AgCl3 in R-3m, no. 166 by PBEsol (remark: doubtful: two programs disagree under PBEsol) => lowest q = 0 optical phonon frequency ν_opt (minus sign if imaginary) 39.28 cm⁻¹
L1₁-ordered PtCu by PBEsol => lowest q = 0 optical phonon frequency ν_opt (minus sign if imaginary) 114.4 cm⁻¹
In4NP2As in P-4m2 by PBEsol => lowest q = 0 optical phonon frequency ν_opt (minus sign if imaginary) 44.35 cm⁻¹
NaPtPS4 in I4/mcm, no. 140, external pressure of 0.5 GPa by PBEsol => lowest q = 0 optical phonon frequency ν_opt (minus sign if imaginary) 55.53 cm⁻¹, ⟨ε∞⟩ 5.805, long-wavelength index of refraction (isotropic average) 2.409
In3GaAl2N6 in P3m1, no. 156, -2.4% biaxial strain parallel to (0001) by r2SCAN => lowest q = 0 optical phonon frequency ν_opt (minus sign if imaginary) 51.09 cm⁻¹
ordered Cd0.25Mg0.75Se0.25Te0.75 in Amm2, no. 38 by PET-OMat-S+D3(BJ) (machine-learned potential) => lowest q = 0 optical phonon frequency ν_opt (minus sign if imaginary) 25.90 cm⁻¹
MnAu4 in I4/m, no. 87 by PET-OMat-S (machine-learned potential) => lowest q = 0 optical phonon frequency ν_opt (minus sign if imaginary) 57.98 cm⁻¹
Ni2Ge in P63/mmc, no. 194, +0.5% biaxial strain parallel to (11-20) by PBEsol => lowest q = 0 optical phonon frequency ν_opt (minus sign if imaginary) 95.05 cm⁻¹
AgCu2I4 in P-42m, no. 111, -1.2% biaxial strain parallel to (001) by r2SCAN => lowest q = 0 optical phonon frequency ν_opt (minus sign if imaginary) 41.31 cm⁻¹
CoRh2Pt in I-4m2 by HSE06 (remark: doubtful: the run may have ended in a false, metastable or unconverged electronic or spin state) => lowest q = 0 optical phonon frequency ν_opt (minus sign if imaginary) -282.3 cm⁻¹
PbCd3Se2Te2 in Cm, no. 8, keeping the PbGe3Se2Te2 lattice by PBEsol => lowest q = 0 optical phonon frequency ν_opt (minus sign if imaginary) 46.68 cm⁻¹
TiRu2PtAl2 in Cmmm, no. 65 by PET-OMAD-S (machine-learned potential) => lowest q = 0 optical phonon frequency ν_opt (minus sign if imaginary) 111.7 cm⁻¹